At the HSE06 level, CsRbPdH2 (Cmcm) shows a mean interatomic distance between rubidium and its 5 nearest neighbouring atoms of 3.121 angstrom.